Calculations on Ti6C5O (P4/mmm) with PBEsol yield a volume of 9.8 Å³ per atom.